First-principles data

| crystal | functional | remark | result |
|---|---|---|---|
| SrZnF4(112) [I41/a]/TeO2(110) [P41212] interface | r2SCAN+rVV10 | - | work of separation 0.615 J/m^2; minimum interfacial distance 1.96 angstrom; interface dipole potential 0.605 eV |
| GaSe(0001) [P-6m2]/Bi2GeTe4(0001) [R-3m] interface | r2SCAN+rVV10 | - | work of separation 0.215 J/m^2; minimum interfacial distance 3.67 angstrom; interface dipole potential -0.0416 eV |
| CaMoO4(001) [I41/a]/TiO2(112) [I41/amd] interface | r2SCAN+rVV10 | - | work of separation 1.45 J/m^2; minimum interfacial distance 2.16 angstrom; interface dipole potential -1.01 eV |
| Tc(10-11) [P63/mmc]/CdF2(110) [Fm-3m] interface | r2SCAN+rVV10 | this method failed a lab check: work of separation | work of separation 1.57 J/m^2 |